Within PET-MAD-S 1.6 (machine-learned potential), Rb₃BAs₂ (space group C2/c, no. 15) (at 1.5 GPa) (remark: without LO-TO splitting) is found to have a highest phonon wavenumber at q = 0 (without LO–TO splitting) of 1026 cm-1.
MoV2C2 (space group R-3m) (on the lattice of TiV2C2) was studied in PBEsol, where its average DOS within approximately ±0.2 eV of the Fermi level equals 0.737 states/eV per atom, its polarization-averaged intraband plasma energy equals 5.528 eV, its Drude plasma frequency for light polarized in the basal plane equals 5.292 eV, its ħω_p,c equals 5.971 eV, its direction-averaged ρλ equals 6.500 10⁻¹⁶ Ω m² and its ρλ perpendicular to the c-axis equals 7.056 10⁻¹⁶ Ω m².